Formula & Space group & System & Functional & Remark & Result \\
\hline
α-cristobalite SiO$_{2}$(101) (4.9 single silanols per nm²) with adsorbed NF$_{3}$ & - & 0.61 intact molecules per nm² & r2SCAN+rVV10 & - & surface distortion energy 0.00 eV; deformation energy of the adsorbate 0.00 eV; interaction energy of the deformed adsorbate and surface -0.25 eV; nonlocal correlation contribution to the adsorption energy (dispersion) -0.16 eV; zero-point vibrational energy difference upon adsorption 0.01 eV; highest harmonic vibrational frequency of the adsorbate 1042 cm-1 \\
Ru & P63/mmc & free-standing 1.07 nm thick (0001) film, 5 atomic layers, with 7.9 H atoms/nm² adsorbed in an ordered layer on the top face & RPBE on rescaled r2SCAN geometries & not checked against measurements & adsorption energy per H atom relative to ½ H$_{2}$ (negative = bound, no ZPE) -0.47 eV \\
monoclinic hafnium(IV) oxide & P2$_{1}$/c, no. 14 & Fe on the Hf site (Fe$_{Hf}$), spin state with total moment 5 μB for defect charge +1 and 4 μB for defect charge 0 & r²SCAN & the spin is unsure; one charge would lose its carrier to a band; this method missed its lab check & donor level (+1/0) above E$_{v}$ -0.03 eV; donor level (+1/0) below E$_{c}$ 4.61 eV \\
the reaction ScCp2* + Al(CH3)2Cl2* → Sc(CH3)Cp2* + Al(CH3)Cl2* on Al/Sc-terminated Al3Sc(111) & - & - & r2SCAN+rVV10//rev-vdW-DF2 & this method puts whole depositions too far uphill & reaction energy relative to isolated adsorbed species, without coadsorbate interactions -0.11 eV \\